Calculated properties

At the MACE-MPA-0 (machine-learned potential) level, Ni3InBi [P-6m2] shows a formation energy from the elements of 0.06 eV per atom.
According to GGA-PBEsol, CuAs2O4 [P42/mbc] has a formation energy from the elements of -1.05 eV per atom.
According to GGA-PBE, HfZr<sub>2</sub>SnO<sub>8</sub> [Amm2] has a formation energy from the elements of -2.96 eV per atom.
According to GGA-PBEsol, YSc<sub>4</sub>GaN<sub>6</sub> [C2] (remark: doubtful: it includes the strain energy of another functional's geometry) has a formation energy from the elements of -1.65 eV per atom.